Crystal; Symmetry; Theory; Remark; Result
Pt4Ge; P-1, triclinic; PET-OMat-S (machine-learned potential); -; "G_H 32.20 GPa; E_VRH 91.74 GPa; Poisson's ratio (Voigt–Reuss–Hill average) 0.425; v_L (polycrystal) 3.689 km/s; speed of sound (shear waves, polycrystal) 1.335 km/s; Debye temperature from elastic wave velocities 180.4 K"
CdCaSr4; P4/mmm, tetragonal; PET-OMAD-S (machine-learned potential); -; "G_H 10.08 GPa; E_VRH 24.89 GPa; second-order elastic constant C11 32.25 GPa; second-order elastic constant C12 5.25 GPa; second-order elastic constant C13 11.33 GPa; second-order elastic constant C33 21.14 GPa"
NdHI2; R3m, rhombohedral; MACE-MPA-0+D3(BJ) (machine-learned potential); not the ground state; "G_H 14.04 GPa; E_VRH 34.04 GPa; second-order elastic constant C11 78.88 GPa; second-order elastic constant C12 18.09 GPa; second-order elastic constant C13 1.25 GPa; second-order elastic constant C33 20.77 GPa"
SeO2 (selenium(IV) oxide); Fm-3m, cubic; optB88-vdW; -; "G_H 52.28 GPa; E_VRH 141.4 GPa; structural energy difference relative to the P1 form 332.7 meV per atom; Poisson's ratio (Voigt–Reuss–Hill average) 0.352; v_L (polycrystal) 6.592 km/s"
CuAuPd6; P4/mmm, tetragonal; MACE-MPA-0 (machine-learned potential); -; "G_H 48.47 GPa; E_VRH 131.3 GPa; second-order elastic constant C11 185.7 GPa; second-order elastic constant C12 134.0 GPa; second-order elastic constant C13 133.1 GPa; second-order elastic constant C33 183.8 GPa"
In3Co3Ni2; P-62m, hexagonal; PET-OMat-S (machine-learned potential); -; "G_H 17.11 GPa; E_VRH 48.77 GPa; second-order elastic constant C11 138.7 GPa; second-order elastic constant C12 128.0 GPa; second-order elastic constant C13 83.55 GPa; second-order elastic constant C33 128.9 GPa"
LaYScAlO6; R3; MACE-MPA-0+D3(BJ) (machine-learned potential); -; "G_H 89.32 GPa; E_VRH 227.7 GPa; second-order elastic constant C11 326.5 GPa; second-order elastic constant C12 133.2 GPa; second-order elastic constant C13 87.97 GPa; second-order elastic constant C33 262.3 GPa"
Ca3PtCu; P21/m; PET-OMAD-S (machine-learned potential); -; "G_H 18.80 GPa; E_VRH 48.86 GPa; Poisson's ratio (Voigt–Reuss–Hill average) 0.300; v_L (polycrystal) 3.575 km/s; speed of sound (shear waves, polycrystal) 1.911 km/s; Debye temperature from elastic wave velocities 219.0 K"